Computed values

Formula, Space group, Functional, Calculated smallest direct gap [eV]
C10H10Cl2HgN6O2, No. 2, LDA, 2.345